At the r²SCAN+rVV10 level, an arsenic dopant on a selenium site (site 2 of 2) in monoclinic Se2S in P21 (substitution level 1/24) (remark: doubtful: it includes the strain energy of another functional's geometry) shows a substitution energy of 0.57 eV. At the r²SCAN+rVV10 level, a zirconium dopant on a selenium site in orthorhombic strontium selenite (SrSeO3) in Pnma (substitution level 1/8) shows a substitution energy of -5.27 eV. According to r2SCAN, an antimony dopant on a tellurium site (site 2 of 5) in triclinic ordered PbSn4Se2.5Te2.5 in P1 (substitution level 1/10) has a substitution energy of 0.68 eV. At the HSE06 level, a cadmium dopant on a calcium site in hexagonal CaHf3N4 in P63/mmc (substitution level 1/6) shows a substitution energy of 3.30 eV. At the LDA level, a tungsten dopant on a tantalum site in tetragonal TaRhAl2 in P4/mmm (substitution level 1/8) (remark: doubtful: it includes the strain energy of another functional's geometry) shows a substitution energy of 0.78 eV. At the PET-OMAD-S (machine-learned potential) level, a zirconium dopant on a titanium site (site 1 of 2) in hexagonal Ti4BiN2S in P-6m2 (substitution level 1/16) shows a substitution energy of 0.12 eV. At the r2SCAN level, a tin dopant on an aluminum site (8-fold site) in rhombohedral LaPt4Al3 in R-3m (substitution level 1/21) shows a substitution energy of 2.46 eV. At the SevenNet-l3i5 (machine-learned potential) level, As substituting for Si (5-fold site) in Ca2Pt4GaSi3 in C222 (1 in 9) shows a substitution energy of 0.43 eV.